{"compound": "Ga2TeS", "space_group": "Cm", "system": "Zn substituting for Ga (site 1 of 6), 1 in 18", "method": "HSE06+D3(BJ)", "remark": "doubtful", "net μ_spin per cell [μ_B]": 0.500, "largest local magnetic moment (spin contribution) [μ_B]": 0.081}
{"compound": "orthorhombic TiGe3O8", "space_group": "Pmmm, no. 47", "system": "Sb-on-Ti substitution (Sb(Ti)), sublattice concentration 1/4", "method": "r2SCAN+D3(BJ)", "net μ_spin per cell [μ_B]": 1, "largest local magnetic moment (spin contribution) [μ_B]": 0.355}
{"compound": "Cd2HgZnS4", "space_group": "P1", "system": "neutral Hg vacancy, 32-atom cell", "method": "r2SCAN", "remark": "doubtful: the moment doesn't fit the electron count, so bands are partly filled on this k-mesh", "net μ_spin per cell [μ_B]": 1.491, "largest local magnetic moment (spin contribution) [μ_B]": 0.198}
{"compound": "trigonal magnesium orthosilicate (Mg2SiO4)", "space_group": "P-3m1, no. 164", "system": "Mn-on-Si substitution (Mn(Si)), sublattice concentration 1/6", "method": "r2SCAN+rVV10", "net μ_spin per cell [μ_B]": 3, "largest local magnetic moment (spin contribution) [μ_B]": 2.414}
{"compound": "orthorhombic ZrCuGa", "space_group": "Pnma, no. 62", "system": "Mn-on-Cu substitution (Mn(Cu)), sublattice concentration 1/8", "method": "r2SCAN", "remark": "doubtful", "net μ_spin per cell [μ_B]": 1.487}
{"compound": "tetragonal silver aluminum telluride (AgAlTe2)", "space_group": "I-42d, no. 122", "system": "W-on-Ag substitution (W(Ag)), sublattice concentration 1/8", "method": "PBEsol", "remark": "doubtful: a missing or small moment may come from starting with too little spin, or none", "net μ_spin per cell [μ_B]": 0.991, "largest local magnetic moment (spin contribution) [μ_B]": 0.418}
{"compound": "CsCl-type ScCo", "system": "Ir-on-Co substitution (Ir(Co)), sublattice concentration 1/16", "method": "PBEsol", "remark": "doubtful", "net μ_spin per cell [μ_B]": 0.074}
{"compound": "monoclinic MgFeF4", "space_group": "C2/c, no. 15", "system": "O-on-F substitution (O(F)) (next to 1 Fe and 2 Mg), sublattice concentration 1/16", "method": "AM05", "net μ_spin per cell [μ_B]": 17, "largest local magnetic moment (spin contribution) [μ_B]": 3.459}
{"compound": "tetragonal HfV2WO10", "space_group": "P4, no. 75", "system": "Ti-on-vanadium substitution (Ti(V)), sublattice concentration 1/4", "method": "mTASK", "net μ_spin per cell [μ_B]": 1, "largest local magnetic moment (spin contribution) [μ_B]": 0.308}
{"compound": "ilmenite-type zinc metatitanate", "space_group": "R-3, no. 148", "system": "Si-on-Zn substitution (Si(Zn)), sublattice concentration 1/8", "method": "SOGGA", "net μ_spin per cell [μ_B]": 2, "largest local magnetic moment (spin contribution) [μ_B]": 0.276}
{"compound": "Ni3Sn-type Ni3In", "system": "Ta-on-In substitution (Ta(In)), sublattice concentration 1/6", "method": "PBEsol", "remark": "doubtful", "net μ_spin per cell [μ_B]": 0.000}
{"compound": "tetragonal Cs2PoCl2Br4", "space_group": "I4/mmm, no. 139", "system": "Bi-on-Po substitution (Bi(Po)), sublattice concentration 1/4", "method": "r2SCAN", "net μ_spin per cell [μ_B]": 1, "largest local magnetic moment (spin contribution) [μ_B]": 0.133}
{"compound": "rhombohedral Rb3NbSe3Te", "space_group": "R3m, no. 160", "system": "neutral Nb interstitial (Nb(i)), 32 atoms per supercell", "method": "MVS", "net μ_spin per cell [μ_B]": 1, "largest local magnetic moment (spin contribution) [μ_B]": 1.097}
{"compound": "Ti3InN", "space_group": "Pm-3m", "system": "Rh substituting for In, 1 in 8", "method": "r2SCAN", "remark": "doubtful: the moment doesn't fit the electron count, so bands are partly filled on this k-mesh", "net μ_spin per cell [μ_B]": 8.871, "largest local magnetic moment (spin contribution) [μ_B]": 0.401}
{"compound": "orthorhombic alumina (Al2O3)", "space_group": "Pbcn, no. 60", "system": "vanadium-on-Al substitution, with 12.5% vanadium", "method": "r2SCAN", "net μ_spin per cell [μ_B]": 2, "largest local magnetic moment (spin contribution) [μ_B]": 1.602}
{"compound": "rhombohedral Na2CdMnCl6", "space_group": "R3, no. 146", "system": "neutral Na vacancy (V(Na)) (site 1 of 2), 30 atoms per supercell", "method": "MS0", "net μ_spin per cell [μ_B]": 14, "largest local magnetic moment (spin contribution) [μ_B]": 4.531}
{"compound": "hexagonal Ba3CaRu2O9", "space_group": "P6_3/mmc, no. 194", "system": "Cl-on-O substitution (Cl(O)) (next to 1 Ru), sublattice concentration 1/18", "method": "WC", "remark": "not the ground state", "net μ_spin per cell [μ_B]": 7, "largest local magnetic moment (spin contribution) [μ_B]": 1.145}
{"compound": "cubic GdNiBi", "space_group": "F-43m, no. 216", "system": "neutral Ni interstitial (Ni(i)), 24 atoms per supercell", "method": "PBEsol", "net μ_spin per cell [μ_B]": 56.07, "largest local magnetic moment (spin contribution) [μ_B]": 6.967}
{"compound": "tetragonal KNaWO2F4", "space_group": "P4/nmm, no. 129", "system": "N-on-O substitution (N(O)) (site 1 of 2), with 12.5% nitrogen", "method": "PBEsol", "net μ_spin per cell [μ_B]": 1, "largest local magnetic moment (spin contribution) [μ_B]": 0.480}
{"compound": "triclinic AlFe9Si6", "space_group": "P1, no. 1", "system": "intermediate pair", "method": "PBEsol", "remark": "doubtful: the cells may differ in a second way, such as a distortion that only some of them made, so their differences needn't come from the stated change", "net μ_spin per cell [μ_B]": 20.98}
{"compound": "Sr2AgO2Br", "space_group": "R-3m", "system": "Pb substituting for Ag, 1 in 4", "method": "PBEsol", "remark": "doubtful: the moment doesn't fit the electron count, so bands are partly filled on this k-mesh", "net μ_spin per cell [μ_B]": 0.778, "largest local magnetic moment (spin contribution) [μ_B]": 0.061}
{"compound": "Co3Pd", "space_group": "P4/mmm", "system": "neutral Pd vacancy, 32-atom cell", "method": "HSE06", "net μ_spin per cell [μ_B]": 49.84, "largest local magnetic moment (spin contribution) [μ_B]": 2.178}
{"compound": "sodium cyanide phase III", "system": "O-on-N substitution (O(N)), sublattice concentration 1/16", "method": "PBEsol", "net μ_spin per cell [μ_B]": 1, "largest local magnetic moment (spin contribution) [μ_B]": 0.174}
{"compound": "tetragonal strontium titanate", "system": "Rh-on-Sr substitution (Rh(Sr)), sublattice concentration 1/8", "method": "r2SCAN+D3(BJ)-ATM", "net μ_spin per cell [μ_B]": 3, "largest local magnetic moment (spin contribution) [μ_B]": 2.276}